Compound, Symmetry, Theory, λe-ph
Ta3Si2, "P4/mbm, tetragonal", linear response in r2SCAN, 0.68